Calculated properties

Q: What does DFT-PBEsol give for Cs3AgO2 [Ibam] (remark: without LO-TO splitting)?
A: The top zone-centre optical mode is 450 1/cm.

Q: What does vdW-DF-C09 give for Ba2STe [P4/mmm] (remark: without LO-TO splitting)?
A: The top zone-centre optical mode is 147 1/cm.

Q: What does PET-OMat-S (machine-learned potential) give for N4NbVZr2 [Pmm2] (remark: without LO-TO splitting)?
A: The top zone-centre optical mode is 665 1/cm.

Q: What does DFT-PBEsol give for LuScV2O8 [I-4m2] (remark: without LO-TO splitting)?
A: The top zone-centre optical mode is 924 1/cm.